First-principles data

MS-PBEl predicts that NbW$_2$Mo$_5$ in I4/mmm, no. 139 has a calculated band gap of 0.0 eV.
PBEsol gives Al$_2$PtPd in P4/mmm, no. 123 a bulk modulus of 185 GPa.
optB86b-vdW+SOC predicts that Mn$_2$PtGe in P4/mmm, no. 123 (-1.2% uniaxial strain along [100]) has a net moment of 1.5 μB per atom.
B1WC gives HfSnS$_4$ in I$\bar{4}$, no. 82 a calculated band gap of 2.5 eV.
LDA gives NaIn$_2$GaI$_4$ in P2/m, no. 10 a calculated band gap of 0.8 eV.
PET-OMAD-S (machine-learned potential) predicts that CuInSSe in Cc, no. 9 has an energy of formation of -0.5 eV per atom.
r²SCAN gives Cr$_5$Pt in Cmmm, no. 65 (remark: doubtful) a volume of 14 Å³ per atom.
HSE06 predicts that Sr$_2$H$_2$O$_2$ClBr in P3m1, no. 156 has a lattice constant a of 4.178 Å, a lattice constant c of 10.35 Å, a density of 3.445 g/cm³ and a mean distance to the nearest neighbour of 1.830 Å.
r²SCAN gives La2MnCoSi6 in Amm2 (-1.5% biaxial strain in the (001) plane) (remark: without LO-TO splitting) a top optical phonon of 392 cm⁻¹.
r²SCAN gives Mg$_2$ZrPt$_3$ in P4/mmm, no. 123 (remark: doubtful) a density of states within about 0.2 eV of the Fermi level of 0.442 states/eV per atom.
r²SCAN gives BaSrH3Br in C2/m a mean distance from Ba to its 7 nearest neighbours of 2.722 Å and a mean distance from Sr to its 7 nearest neighbours of 2.629 Å.
BEEF-vdW gives Na$_3$La$_3$S$_3$Te$_2$Se in Cm, no. 8 a calculated band gap of 2.0 eV.